With DFT-r2SCAN, we obtain for AgGa5S8 (P-42m) a ΔHf of -0.76 eV/atom. Calculations on monoclinic yttrium oxyhydroxide with DFT-r2SCAN yield a density of 4.58 g cm⁻³, a formation energy with respect to competing phases of -24 meV per atom and a cohesive energy Ec of 5.89 eV/atom. With the bands' velocities (r2SCAN, with PBEsol's spin-orbit correction), we obtain for PtGe2 (Pnnm) a r2SCAN plasma frequency of 3.95 eV. With r2SCAN+U, we obtain for trigonal MnPtSO6 (P-31c) a max. atomic moment of 4.30 μ_B, a μ0M of 0.00 T and a magnetic energy difference ΔE = E_other − EFM (lowest-energy other order) of -4 meV per magnetic atom. With Meep, on r2SCAN, we obtain for orthorhombic yttrium manganese silicide YMnSi (Pnma) a WGP extinction ratio at 365 nm of 25.0 dB and a WGP transmission T (λ = 365 nm) of 66 %. Calculations on tetragonal lead holmium telluride PbHo5Te4 (I4/m) with r2SCAN+rVV10 yield a B0 of 69 GPa. With r2SCAN, with independent particles, we obtain for Nd3Ni2Sn7 (Cmmm) an extinction coefficient κ of the film at a wavelength of 193 nm of 2.33 and a n_film(193 nm) of 1.07. Calculations on AgCu2NbSe4 (P-42m) with HSE06, with r2SCAN's spin-orbit correction yield a theoretical energy gap of the photodiode's absorbing layer of 2.00 eV. Calculations on monoclinic sodium chromium tungsten oxide NaCrW2O8 (P2/c) with r2SCAN+U yield a B0 of 105 GPa. Calculations on orthorhombic tantalum iron boride TaFeB3 (Cmcm) with DFT-r2SCAN yield a ΔHf of -0.53 eV/atom. With r2SCAN+rVV10, we obtain for tetragonal hafnium aluminum silicide Hf4AlSi(112) (I422) a γ_surf of 2.42 J m⁻². With DD-r2SCANH with spin-orbit coupling, we obtain for NaGaTe2 (I4/mcm) an Eg^dir − Eg (DD-r2SCANH) of 0.26 eV. Calculations on hexagonal potassium gold sulfide K4Au6S5 (P-62c) with HSE06, with r2SCAN's spin-orbit correction yield a theoretical energy gap of the photodiode's absorbing layer of 2.18 eV. Calculations on InAl7N8 (Cm) with DFT-HSE06 yield a theoretical Eg of 4.53 eV. Calculations on Cu2MgSiTe4 (I-42m) with Boltzmann equation in r2SCAN yield a r2SCAN Boltzmann-transport lattice thermal conductivity anisotropy (highest/lowest direction) at 300 K of 1.21, a lattice thermal conductivity along the least conductive direction at 300 K (BTE, r2SCAN) of 5.29 W m-1 K-1, a r2SCAN average phonon linewidth-to-frequency ratio at 300 K of 1.2 % and a directionally averaged lattice thermal conductivity κL at 300 K from the r2SCAN phonon BTE of 6.04 W m-1 K-1. Calculations on tetragonal AgCu2AsTe4 (I-42m) with DFT-r2SCAN yield a phonon MFP at 50% of cumulative κL at 300 K from the Boltzmann transport equation with r2SCAN of 46.6 nm and a relative weight of four-phonon processes in the scattering of heat-conducting phonons at 300 K (r2SCAN Boltzmann transport) of 20.0 %. With DFT-r2SCAN, we obtain for the (111) face of orthorhombic Ca3Sn5 intermetallic (Cmcm) an E_vac − EF of 3.30 eV. With DFT-r2SCAN, we obtain for the (12-32) surface of Tb2RhAl3 (R-3m) a γ_surf of 1.49 J m⁻². Calculations on monoclinic AgGe3Te4 (Pm) with DFT-r2SCAN yield a phonon MFP at 50% of cumulative κL at 300 K from the Boltzmann transport equation with r2SCAN of 2.4 nm and a relative weight of four-phonon processes in the scattering of heat-conducting phonons at 300 K (r2SCAN Boltzmann transport) of 20.0 %. Calculations on monoclinic Y2AgAl3 intermetallic (Cm) with DFT-r2SCAN yield a max. atomic moment of 0.11 μ_B, a μ0M of 0.05 T, a magnitude of the spin polarisation P at the Fermi energy of 26 % and a magnetic energy difference ΔE = E_other − EFM (lowest-energy other order) of 7 meV per magnetic atom. Calculations on rhombohedral silver tin diselenide (R-3m) with r2SCAN+rVV10, from the Fermi surface yield an average unscreened plasma frequency of 4.90 eV. Calculations on NiAs-type manganese arsenide (double counting: following, bands: r2scan, kelvin: 600, wavelength: 5000) with r2SCAN+DMFT at 600 K with no U on the anions yield a PM-phase bandgap Eg in the DMFT calculation of optical spectra of 0.0 eV, a reflectivity at 5000 nm (DMFT) of 81 %, a DMFT absorption coefficient at 5000 nm of 23.8 per μm, a DMFT optical conductivity integrated up to 0.5 eV, normalized to the band-structure value of 69 %, a DMFT solar absorptance of a flat metal surface of 45 % and a daylight transmittance of a 10 nm film of the metal from dynamical mean-field theory of 29 %. In experiments on MnAs (P63/mmc), the band gap is 0 eV (metallic, no gap). Calculations on orthorhombic ThRe2Al10 intermetallic (Cmcm) with DFT-r2SCAN yield a ΔHf of -0.38 eV/atom. With DFT-r2SCAN, we obtain for monoclinic strontium tantalum fluoride SrTaF7 (P21/m) a volume of 13.1 A^3/atom.